Calculated properties

With r²SCAN, we obtain for an extra Y atom in organosilicate glass (SiCOH) with one methyl group to each Si (for q = 0, averaged over cells with only the lowest-energy site of each counted) (remark: the glass is a bond-switching model) an Y Bader charge of 2.04 e and a total spin magnetic moment of 1 Bohr magnetons.